compound	space group	system	theory	remark	result
C1 Si4 Sn3	Pm	+3% [010] uniaxial strain, lateral dimensions fixed	DFT (PBEsol)	-	N(E) within ~0.2 eV of E_F 0.232 states/eV per atom; strain energy per atom 5.904 meV per atom; σ_uniaxial (tensile > 0) 2.432 GPa
N5 V3 Zr2	R-3m	-	PET-OMat-S (machine-learned potential)	-	average volume per atom 10.1 Å^3/atom
GaAl7P8	Pm	+2% uniaxial strain along [010], other dimensions held	DFT (PBEsol)	-	calculated VBM–CBM gap 1.53 eV
manganese metavanadate (MnV2O6)	C2/m	P = 16 GPa	MACE-MPA-0 (machine-learned potential)	-	average volume per atom 10.4 Å^3/atom
Mo6 Ti1	Fmmm	-	SevenNet-l3i5 (machine-learned potential)	-	softest optical mode frequency at q = 0 (negative if unstable) 33.74 cm⁻¹
Co6 Ta1 Ti1	P4/mmm	(100)-plane biaxial strain: +1.5%	DFT (PBEsol)	-	calculated VBM–CBM gap 0.00 eV
Mg4S3Te	P3m1	-	PW91	-	calculated VBM–CBM gap 1.19 eV
ordered AlP0.5As0.5	R3m	(0001)-plane biaxial strain: -1%	GFN1-xTB (tight binding)	-	average volume per atom 21.1 Å^3/atom
ZrPtS4	C2/m	+1.5% biaxial strain in the (100) plane	optB88-vdW	-	strain energy per atom 3.933 meV per atom; direction-averaged in-plane stress σ_ip (positive for tension) 1.987 GPa
O4 Ti1 V1	I-4m2	-	DFT (PBE)	-	N(E) within ~0.2 eV of E_F 0.549 states/eV per atom; spin polarisation in the vicinity of the Fermi level 95.44 %; maximum local spin moment 0.977 Bohr magnetons
dicalcium nitride (Ca2N)	R-3m	-	DFT (PBEsol)	-	ΔE_f -0.86 eV atom⁻¹
C1 Ge3	P-4m2	-	RPBE	doubtful: it includes the strain energy of another functional's geometry	ΔE_f 0.55 eV atom⁻¹